Calculated properties

Within LAK on r²SCAN geometries, an In atom (bonded to 6 O; 3.74 Å from the defect) at an O vacancy holding one H (charge -1; as H on metal; the missing O was bonded to 1 In, 1 Ga and 1 Zn; nearest metals In at 1.5 Å, Ga at 1.7 Å, Zn at 1.9 Å, Zn at 3.4 Å and Zn at 3.4 Å) in low-density amorphous InGaZnO<sub>4</sub> (5.24 g/cm³) (remark: such values missed their lab check, which had only other elements; a learned potential made the glass; metals trap two of the electrons, and in HSE06 such forms are almost never as stable as charge +1) is found to have a ¹¹⁵In nuclear quadrupole coupling constant (C_Q) of 163 MHz.